First-principles data

According to r²SCAN+rVV10, Y10C3Bi4 [I4/mmm] has an average imaginary part of the interband relative permittivity (800–2500 nm) of 22.

According to hybrid DFT (HSE06), PbNa3F7 [Cm] has a calculated bandgap of 5.01 eV.